{"formula": "InGaZnO4 (R3m) with Mg on 6.25% of the Zn sites (7.7×10²⁰ cm⁻³)", "case": "crystal with Ga and Zn in separate layers, periodic array of neutral dopants, at the undoped r2SCAN lattice, no spin-orbit coupling", "xc": "LAK on r2SCAN geometries", "remark": "not checked against measurements", "doping-induced valence band edge shift (aligned at the host cores) [eV]": -0.036, "unfolded weight at the valence band edge E_v [%]": 95, "projection of the VBM state onto Mg [%]": 0.1, "CBM shift upon doping, with host-core alignment [eV]": 0.020, "CBM spectral weight [%]": 100, "Mg character at the bottom of the conduction band [%]": 0.2}